{"compound": "CaPbCu₄O₆", "space_group": "P2₁/m", "system": "2/2 superlattice", "method": "SevenNet-l3i5 (machine-learned potential)", "bulk modulus [GPa]": 58}
{"compound": "Ag₂CuNi", "space_group": "Cmmm", "system": "1/1 superlattice", "method": "EAM (force field)", "bulk modulus [GPa]": 113}
{"compound": "Zr₄SiGe", "space_group": "P4/nbm", "system": "1/1 superlattice", "method": "PET-OMat-S (machine-learned potential)", "bulk modulus [GPa]": 122}
{"compound": "FrCsPtH₂", "space_group": "I4mm", "system": "1/1 superlattice", "method": "PET-MAD-S 1.6+D3(BJ) (machine-learned potential)", "bulk modulus [GPa]": 15}
{"compound": "TiCo₂AsP", "space_group": "P3m1", "system": "1/1 superlattice", "method": "SevenNet-l3i5 (machine-learned potential)", "bulk modulus [GPa]": 157}
{"compound": "SiSn", "space_group": "F-43m", "method": "r²SCAN", "bulk modulus [GPa]": 64}
{"compound": "RhAuCd2In2", "space_group": "P4mm", "system": "1 + 1 superlattice", "method": "PBEsol", "bulk modulus [GPa]": 86}
{"compound": "ZrTiMn₂Co₂", "space_group": "Imm2", "system": "1/1 superlattice", "method": "r²SCAN", "remark": "doubtful: it relaxed to a cell whose proportions differ from the given one's by over 8%", "bulk modulus [GPa]": 129}
{"compound": "Sc₃ZnN", "space_group": "Pm-3m", "method": "PBEsol", "bulk modulus [GPa]": 114}
{"compound": "BaSrSb₄", "space_group": "Pm", "system": "1/1 superlattice", "method": "PET-OMat-S (machine-learned potential)", "bulk modulus [GPa]": 29}
{"compound": "Cr₄BC", "space_group": "P4/nbm", "system": "1/1 superlattice", "method": "PBEsol", "bulk modulus [GPa]": 335}
{"compound": "chalcopyrite ZnSiSb₂", "method": "PET-OMat-S (machine-learned potential)", "bulk modulus [GPa]": 50}